DFT results

1. RhPd(0001) in P-3m1, 8.9 Å film: PBEsol surface formation energy 1.48 J m⁻²
2. ScAgSnS3 in Cmcm: MACE-MPA-0 (machine-learned potential) bulk elastic modulus 34 GPa